First-principles data

Crystal & Symmetry & Case & Functional & Remark & Result \\
\hline
glassy La2Si2O7 & - & one N2 molecule, guest in the most stable position of one cell, its centre 2.28 Å from the nearest atom of the empty glass, nearest guest–host pair N–O at 2.63 Å & r2SCAN+rVV10 & not checked against measurements; a learned potential made the glass; bonds of the glass change & insertion energy (from the gas phase, negative when bound) 0.25 eV; zero-point vibrational energy (ZPVE) correction to the solution energy 0.06 eV \\
reaction NiCp(NO)* → Ni(cyclo[CCHCHCHCH])(NO)* + H* on Al/Ni-terminated NiAl(110) precovered with 3.0 (Cp) per nm² & - & supercell area of 1.64 nm² & r2SCAN+rVV10//rev-vdW-DF2 & the same calculation in rev-vdW-DF2 missed its lab check on clean surfaces' barriers & E_TS − E_IS, with the adsorbed reactant as initial state 1.90 eV \\
low-density a-InGaZnO4 model with ρ = 4.75 g·cm⁻³ & - & O atom (bonded to 1 In and 2 Zn; 2.84 Å from the defect) at interstitial H (charge +1; as a hydroxyl; nearest metals Ga at 2.4 Å, Zn at 2.6 Å, In at 2.7 Å, Ga at 3.2 Å and Zn at 3.3 Å) & LAK on r2SCAN geometries & such values missed their lab check; a learned potential made the glass; includes a lasting rearrangement of the glass & ¹⁷O quadrupole coupling constant (C_Q) 3.57 MHz \\
amorphous Ga-Zn oxide (Ga:Zn = 1:1) & - & Ga atom (bonded to 5 O at 1.85 to 2.18 Å), defect-free, quenched sample 5 & DFT (r2SCAN) & such values missed their lab check; a learned potential made the glass & ⁷¹Ga quadrupolar coupling constant C_Q -17.2 MHz; electric-field-gradient (EFG) asymmetry η 0.46 \\
IrF3 adsorbed on the Ir(100) surface & - & - & RPBE//rev-vdW-DF2 & the same calculation in rev-vdW-DF2 missed its lab check on binding energies & harmonic-oscillator adsorption free energy at 10 Pa, 200 °C -1.88 eV; harmonic-oscillator adsorption free energy at 10 Pa, 300 °C -1.60 eV; harmonic-oscillator adsorption free energy at 10 Pa, 400 °C -1.31 eV \\
zinc blende Si0.5Ge0.5 & F-43m, cubic & interstitial vanadium diffusion, an ordered alloy, path: the lowest for long-range travel, charge 0 & DFT-PBEsol & a change of spin could lower the barrier; not checked against measurements & lowest principal value of the migration dipole tensor, P_saddle − ⟨P_ground⟩ with the ground state averaged over its orientations (positive when it dilates the lattice) 4.9 eV; middle eigenvalue of ΔP = P_saddle − ⟨P_ground state⟩, with ⟨ ⟩ the average over orientations (positive for lattice expansion) 6.6 eV; highest principal value of the activation elastic dipole tensor (saddle point minus orientation-averaged ground state, positive for expansion) 8.2 eV \\
a-SiO2 with an areal Si-CH3 density of 4.1 per nm² & - & one impact of a neutral 35 eV Ar atom, normal incidence, trajectory passing 0.98 Å from a H atom 1.2 Å above the top and 1.54 Å from a H atom 1.4 Å above the top, slab at 0 K, depth measured down from the host's highest atom, negative above it & r2SCAN molecular dynamics & the total energy wasn't well conserved; one trajectory, not a mean; a learned potential made the glass & instantaneous slab kinetic energy (t = 36.3 fs) 11.52 eV; instantaneous slab kinetic energy (t = 40.5 fs) 11.07 eV; instantaneous slab kinetic energy (t = 91.6 fs) 11.54 eV; instantaneous slab kinetic energy (t = 221.8 fs) 13.40 eV; instantaneous slab kinetic energy (t = 327.3 fs) 10.84 eV; instantaneous slab kinetic energy (t = 485.2 fs) 8.79 eV \\
GaN (gallium(III) nitride) & - & Fe_{Ga}-N_{i} pair, spin magnetic moments of 4 and 3 μB in charge states 0 and -1, respectively & DFT (r2SCAN) & - & generalized coordinate change ΔQ, charge states 0/-1 3.36 amu^½ Å; maximum atomic displacement between charge states 0 and -1 0.56 Å \\